Computed values

TaMo₇ (P4/mmm, no. 123) | MACE-MPA-0 (machine-learned potential) | B0 309 GPa
GeSi₄C₄Sn (I4̄, no. 82) | r2SCAN (remark: without LO-TO splitting) | top zone-centre optical mode 763 cm^-1
NaLi₅TePo₂ (Imm2, no. 44) | r2SCAN | static relative permittivity 9.0
GaB₄As₃PSb (P1, no. 1), -0.8% uniaxial strain along [100] | r2SCAN | cell volume per atom 15.6 Å3/atom
InNi2Si2 (I4/mmm) | HISS | DOS near EF (about ±0.2 eV) 0.317 states/eV per atom
VS₂ (vanadium disulfide) (R3m, no. 160), -1.2% uniaxial strain along [1-100] | PBEsol+SOC | DOS near EF (about ±0.2 eV) 0.608 states/eV per atom | largest on-site spin moment 0.667 μ_B | highest atom-resolved orbital moment mL in absolute value 0.001 μ_B
Cs2HgClBr3 (Immm), -0.5% biaxial strain in the (100) plane | PBEsol (remark: without LO-TO splitting) | top zone-centre optical mode 182 cm^-1
HfO2 (Pca21) | PBEsol | lowest optical-branch frequency at the BZ center (negative for an imaginary mode) 123.2 cm^-1 | average κL at room temperature 11.84 W m⁻¹ K⁻¹ | average κL at room temperature (isotopically pure) 11.87 W m⁻¹ K⁻¹; vs lab value: HfO2 (monoclinic, P21/c): thermal conductivity = 1.67 W/(m K) (311 K)
Ta₄Mo (P1̄, no. 2) | PBEsol+DMFT | long-time d-shell moment in the paramagnet (maximum over sites) 0.108 μ_B | largest instantaneous d-shell magnetic moment 1.702 μ_B | quasiparticle mass enhancement 1.011
Zr3Ge (Pm-3m) | r2SCAN | DOS near EF (about ±0.2 eV) 0.957 states/eV per atom | average vF 3.781 10⁵ m/s | direction-averaged ωp 4.608 eV | product of resistivity and electron mean free path, averaged over directions 11.08 10⁻¹⁶ Ω m²
MgYPd2 (P4/mmm) | HSEsol | DOS near EF (about ±0.2 eV) 0.374 states/eV per atom | average vF 7.226 10⁵ m/s
Al₃B₂As₅ (Imm2, no. 44), +3% biaxial strain in the (100) plane | PET-MAD-S 1.6+D3(BJ) (machine-learned potential) | lowest optical-branch frequency at the BZ center (negative for an imaginary mode) 86.72 cm^-1
SrAu₂Cd (R3̄m, no. 166) | r2SCAN | room-temperature resistivity 12.4 uOhm cm
GaAlNAs (P4̄m2, no. 115) | HSE06 | cell volume per atom 16.0 Å3/atom
Sc₂IrZn (Fm3̄m, no. 225) | vdW-DF-cx (remark: doubtful: it includes the strain energy of another functional's geometry) | E_form -0.76 eV atom⁻¹
CaF₂ (calcium fluoride) (Fm3̄m, no. 225) | AFQMC | B0 90 GPa; vs lab value: bulk modulus = 82.7 GPa (cubic, single crystal)